Calculated properties

Compound, Symmetry, Functional, Heat of formation [eV atom⁻¹]
NiRhAs2Se6, C2, LDA, -0.16